Computed values

| compound | system | functional | remark | activation barrier relative to the adsorbed state [eV] | energy of the transition state with respect to the separated reactants [eV] |
|---|---|---|---|---|---|
| amorphous SiO2 surface with an OH density of 4.1 nm⁻² | reaction O-H* + SiH2I2 → O-SiH2I* + HI, 1.45 nm² cell | optB88-vdW//r2SCAN+rVV10 | r2SCAN+rVV10 missed its lab check on barriers; one patch of a glass that a learned potential made; the slab has a lower form | 1.04 | 0.14 |